Simulation summary

Ag₂PtNi [P3m1] | SevenNet-0 (machine-learned potential) | c44: 23.32 GPa | ν (Hill average): 0.387 | v_L (polycrystal): 3.905 km/s | v_t (polycrystal): 1.677 km/s | θ_D from the mean sound velocity: 225.9 K